compound & symmetry & theory & bulk modulus B_0 [GPa] \\
\hline
Mg2SnZnO4 & Cmmm & SevenNet-l3i5 (machine-learned potential) & 139 \\
GeSi4C4Sn & R3m & PET-OMat-S (machine-learned potential) & 142 \\
SiGe7 & P-43m & GFN1-xTB (tight binding) & 69 \\
Sn2GeSi & C2/m & PET-OMAD-S (machine-learned potential) & 53 \\
Sc3In2N5 & Immm & MACE-MPA-0 (machine-learned potential) & 179 \\
HfTiH4 & R-3m & PET-MAD-S 1.6 (machine-learned potential) & 127 \\
Mg2CdZn3O6 & Pm & MACE-MPA-0 (machine-learned potential) & 149 \\
CuAu-ordered AlGaN2 & P-4m2 & revPBE & 182 \\
Ta2Nb3N5 & C2 & PBE & 323 \\
Mo2S2SeTe & Cm & PET-OMat-S+D3(BJ) (machine-learned potential) & 61 \\
Pt2Cd3Ga & Pn-3m & PET-OMAD-S (machine-learned potential) & 100 \\
AuAg9In2 & P4/mmm & SevenNet-l3i5 (machine-learned potential) & 85 \\